Simulation summary

* ordered LaP0.5Sb0.5 in P4/mmm, on the lattice of La2AsSb: DFT (PBEsol) (remark: without LO-TO splitting) highest zone-center phonon 160 cm-1
* Nb3Co2Al3 in P-62m: PET-OMat-S (machine-learned potential) (remark: without LO-TO splitting) highest zone-center phonon 311 cm-1
* delafossite ScCuO2 in R-3m: PET-OMAD-S (machine-learned potential) (remark: without LO-TO splitting) highest zone-center phonon 686 cm-1
* Zr2Ti2GeSi in P4mm, +2% biaxial strain in the (001) plane: HSE06 hybrid DFT (remark: without LO-TO splitting) highest zone-center phonon 345 cm-1
* Cd2Mg2S3Se in Pmm2, at 3 GPa: r2SCAN meta-GGA (remark: without LO-TO splitting) highest zone-center phonon 389 cm-1
* Ca2AgAuO4 in C2/m: DFT (PBEsol) (remark: without LO-TO splitting) highest zone-center phonon 529 cm-1
* Hf2V3Ni in R-3m, on the lattice of Ta2V3Ni: DFT (PBEsol) (remark: without LO-TO splitting) highest zone-center phonon 368 cm-1
* D019 WCo3 in P63/mmc, -3% biaxial strain in the (0001) plane, other dimensions held: EAM (force field) (remark: without LO-TO splitting) highest zone-center phonon 334 cm-1
* Pd2PtAl in P4/mmm: HSE06 hybrid DFT (remark: without LO-TO splitting) highest zone-center phonon 336 cm-1
* Sc2InAl2N5 in R-3m, at 4 GPa: DFT (PBEsol) (remark: without LO-TO splitting) highest zone-center phonon 724 cm-1
* Sc4Sb3S in Cmmm: MACE-MPA-0 (machine-learned potential) (remark: without LO-TO splitting) highest zone-center phonon 239 cm-1
* RbGaH4 in F-43m, +1% biaxial strain in the (111) plane: DFT (PBEsol) (remark: without LO-TO splitting) highest zone-center phonon 1792 cm-1
* Nb2TiSiC4 in P3m1, +3% shear strain between [1-100] and [0001]: PET-OMat-S (machine-learned potential) (remark: without LO-TO splitting) highest zone-center phonon 696 cm-1
* PtS in P42/m, +1.5% biaxial strain in the (001) plane, other dimensions held: DFT (PBEsol) (remark: without LO-TO splitting) highest zone-center phonon 431 cm-1
* BaMgAu in P4/nmm: r2SCAN meta-GGA (remark: without LO-TO splitting) highest zone-center phonon 251 cm-1
* Lu2NBi in P4/nmm, on the lattice of La2NBi: MACE-MPA-0 (machine-learned potential) (remark: without LO-TO splitting) highest zone-center phonon 491 cm-1